Compound, Case, Method, Remark, Result
H-covered Si(001)-2×1, "reaction Si3H8(g) + H* → SiH3* + Si2H6(g) (exchange with a surface group; the molecule's Si atom gives one of its own H atoms to the leaving group, and takes the surface's) at a surface Ge atom next to Ge, 2.36 nm² cell", transition-state theory on HSE06-D3(BJ)//r2SCAN+rVV10, not checked against measurements, "log10[k(800 °C)/s⁻¹], starting from the adsorbed state 4.2; log10[k(1000 °C)/s⁻¹], starting from the adsorbed state 5.6"
α-cristobalite SiO2(101) with 4.9 single silanols per nm², "reaction O-Si(OEt)3* → O-Si(OH)(OEt)2* + CH2=CH2 (alkene elimination; following O-H* + Si(OEt)4 → O-Si(OEt)3* + EtOH; the grafted Si is bonded to one O of the surface), 1.63 nm² cell", transition-state theory on RPBE//r2SCAN+rVV10, not checked against measurements, "log10 of the rate coefficient for crossing the barrier, in s⁻¹, at 100 °C -12.1; log10 of the rate coefficient for crossing the barrier, in s⁻¹, at 200 °C -6.8; log10 of the rate coefficient for crossing the barrier, in s⁻¹, at 300 °C -3.4; log10 of the rate coefficient for crossing the barrier, in s⁻¹, at 400 °C -1.0"
otherwise bare β2(2×4)-reconstructed GaAs(001) surface, "reaction AsH2* + H* → AsH* + H2(g) (elimination from an adsorbed fragment; the group's H leaves with the other site's H) at a threefold atom at the trench's edge and the dimer atom that it bears (Ga-AsH2 and As-H), 2.55 nm² simulation cell", transition-state theory on RPBE//r2SCAN+rVV10, not checked against measurements, "log10 of the rate coefficient for crossing the barrier, in s⁻¹, at 400 °C 2.1; log10 of the rate coefficient for crossing the barrier, in s⁻¹, at 550 °C 4.2; log10 of the rate coefficient for crossing the barrier, in s⁻¹, at 700 °C 5.8"
H-covered Si(111) with one adatom bound to each topmost Si, "etch step (*Si)GeBr3 + HF(g) + H2O(g) → *SiH + GeBr3F(g) + H2O(g) (HF breaking the last Ge-Si back bond, with H2O as the proton's relay), lateral cell size: 1.15 nm²", transition-state theory on rev-vdW-DF2//r2SCAN+rVV10, r2SCAN+rVV10 missed its lab check on barriers, log base 10 of the per-second reaction rate constant of the adsorbed species at 25 °C -30.8; log base 10 of the per-second reaction rate constant of the adsorbed species at 250 °C -13.0; log base 10 of the per-second reaction rate constant of the adsorbed species at 600 °C -3.5
"hydroxyl-terminated β-Ga₂O₃(010), 5.8 terminal OH and 5.8 bridging OH per nm²", "reaction O-H* + GaEt3 → O-GaEt2* + C2H6 (first ligand exchange), 1.37 nm² simulation cell", transition-state theory on rev-vdW-DF2//r2SCAN+rVV10, r2SCAN+rVV10 missed its lab check on barriers; a lower path may exist, "log10[k(100 °C)/s⁻¹], starting from the adsorbed state 4.0; log10[k(200 °C)/s⁻¹], starting from the adsorbed state 5.8; log10[k(300 °C)/s⁻¹], starting from the adsorbed state 6.9; log10[k(400 °C)/s⁻¹], starting from the adsorbed state 7.7"
"H-passivated GaN(0001), except at the reaction site", "reaction NH2* + H* → NH3(g) (recombinative desorption) at two neighbouring top atoms (Sc-NH2 and Ga-H), 0.75 ML H coverage, 1.05 nm² surface cell", transition-state theory on RPBE//r2SCAN+rVV10, r2SCAN+rVV10 missed its lab check on barriers; the products lie above the transition state; the surface rearranged as it relaxed, "log10 of the rate coefficient for crossing the barrier, in s⁻¹, at 700 °C 4.6; log10 of the rate coefficient for crossing the barrier, in s⁻¹, at 900 °C 6.2; log10 of the rate coefficient for crossing the barrier, in s⁻¹, at 1100 °C 7.4"
"(0001) surface of fluorinated α-Al₂O₃, 10.2 F atoms/nm²", "ligand transfer F* + Al(CH3)3 → CH3* + AlF(CH3)2, which hands CH3 to a top Al atom (originally bonded to 2 O and 2 F), in-plane supercell area: 1.37 nm2", transition-state theory on ωB97M-V//r2SCAN+rVV10, r2SCAN+rVV10 missed its lab check on barriers; a higher saddle may lie on the way; the products lie above the transition state; the saddle may be that of another motion; the starting site has a lower form, log10 of the kinetic constant in s⁻¹ for the adsorbed molecule passing over the barrier at 150 °C 11.3; log10 of the kinetic constant in s⁻¹ for the adsorbed molecule passing over the barrier at 250 °C 11.6; log10 of the kinetic constant in s⁻¹ for the adsorbed molecule passing over the barrier at 350 °C 11.8
"TiN(111), with a full layer of NH in the places of the next N", "reaction N-H* + Hf(NMe2)4 → N-Hf(NMe2)3* + HNMe2 (first ligand exchange), 0.93 nm² simulation cell", transition-state theory on r2SCAN+rVV10, this method missed its lab check on barriers; crowded by its periodic images, "log10[k(100 °C)/s⁻¹], starting from the adsorbed state 5.0; log10[k(200 °C)/s⁻¹], starting from the adsorbed state 6.7; log10[k(300 °C)/s⁻¹], starting from the adsorbed state 7.7; log10[k(400 °C)/s⁻¹], starting from the adsorbed state 8.5"
"beta-Si₃N₄ (0001) surface, 6.0 NH₂/nm² + 6.0 NH/nm²", "reaction Hf-N-H* + WF6 → Hf-N-WF5* + HF (next cycle's ligand exchange; following N-H* + HfCl4 → N-HfCl3* + HCl and then N-HfCl3* + NH3 → N-HfCl2(NH2)* + HCl and then N-HfCl2(NH2)* + NH3 → N-HfCl(NH2)2* + HCl and then N-HfCl(NH2)2* + NH3 → N-Hf(NH2)3* + HCl; the grafted Hf is bonded to one N and two NH2 of the surface), 1.50 nm² simulation cell", transition-state theory on HSE06-D3(BJ)//r2SCAN+rVV10, r2SCAN+rVV10 missed its lab check on barriers; other bonds change too, "base-10 logarithm of the rate constant (s⁻¹) at 100 °C, with an intermediate as the initial state 1.5; base-10 logarithm of the rate constant (s⁻¹) at 200 °C, with an intermediate as the initial state 4.1; base-10 logarithm of the rate constant (s⁻¹) at 300 °C, with an intermediate as the initial state 5.7; base-10 logarithm of the rate constant (s⁻¹) at 400 °C, with an intermediate as the initial state 6.9"
hydroxylated bixbyite In₂O₃(111) (3.4 bridging OH nm⁻²), "reaction O-H* + ZnMe2 → O-ZnMe* + CH4 (first ligand exchange), 1.78 nm² simulation cell", transition-state theory on rev-vdW-DF2//r2SCAN+rVV10, r2SCAN+rVV10 missed its lab check on barriers, "base-10 logarithm of the rate constant (s⁻¹) at 300 °C, with an intermediate as the initial state 7.3; base-10 logarithm of the rate constant (s⁻¹) at 400 °C, with an intermediate as the initial state 8.2"
bare (010) surface of α-MoO₃, "ligand transfer O* + Hacac → O-H* + acac*, which hands acac to a top Mo atom (originally bonded to 6 O), in-plane supercell area: 1.29 nm2", transition-state theory on r2SCAN+rVV10, not checked against measurements; the slab may be too thin, log10 of the kinetic constant in s⁻¹ for the adsorbed molecule passing over the barrier at 150 °C 1.5; log10 of the kinetic constant in s⁻¹ for the adsorbed molecule passing over the barrier at 250 °C 3.6; log10 of the kinetic constant in s⁻¹ for the adsorbed molecule passing over the barrier at 350 °C 5.1
otherwise H-passivated 4H-SiC(0001) surface with bilayer-high steps, "reaction C2H5* → H* + C2H4(g) (β-hydride elimination; the group's β H atom goes to the C atom that bore the alkyl) at two neighbouring atoms of a step's edge (C-C2H5 and C-H), 2.62 nm² simulation cell", transition-state theory on ωB97M-V//r2SCAN+rVV10 with a CCSD(T) cluster correction, not checked against measurements; a lower path may exist, "log10 of the rate coefficient for crossing the barrier, in s⁻¹, at 1100 °C 1.4; log10 of the rate coefficient for crossing the barrier, in s⁻¹, at 1350 °C 3.5; log10 of the rate coefficient for crossing the barrier, in s⁻¹, at 1600 °C 5.0"